First-principles data

## MoSe2, 2D sheet
DFT-PBEsol results
electron affinity: 3.77 eV

## Al2Ga2TeSeS2, 2D sheet
BLYP+D3(BJ) results
remark: doubtful
electron affinity: 3.72 eV